Computed values

Calculations on the reaction H₂O + Ti(OH)₃(NHTi(OH)₃) → Ti(OH)₃(NH₂) + Ti(OH)₄ in aqueous solution (1 M undissociated species in pure water, implicit solvent only) with r2SCAN-D4/SMD//B3LYP-D4 (remark: checked against only a few measurements) yield a Gibbs energy of reaction at 25 °C of -77.0 kJ/mol.
With DFT (r2SCAN), we obtain for PtAg3 (space group Pm-3m) (remark: not checked against measurements) an electron-phonon coupling constant λ of 0.124, a transport electron-phonon coupling constant λ_tr of 0.117 and a logarithmic average phonon energy ω_log of 11.6 meV.